Calculated properties

| compound | space group | theory | cell volume per atom [Å3/atom] |
|---|---|---|---|
| KAm2Cl6 | P-31m, trigonal | r2SCAN+rVV10 | 32.2 |
| La3Co2B2N3 | I4/mmm | DFT-r2SCAN | 13.9 |